First-principles data

harmonic transition-state theory on optB88-vdW//rev-vdW-DF2 gives the reaction Mo(PhEt)2* → Mo(PhEt)* + PhEt* on Mo(110) precovered with 9.1 H per nm² (1.75 nm² cell, PhEt: ethylbenzene) (remark: the same calculation in rev-vdW-DF2 missed its lab check on clean surfaces' barriers; the path may rise further; only an estimate, as no saddle converged; may be too fast, as any rise to the separated fragments isn't counted) a log10 of the rate constant of the forward reaction in s⁻¹ at 200 °C of -0.4 and a log10 of the rate constant of the forward reaction in s⁻¹ at 300 °C of 1.9.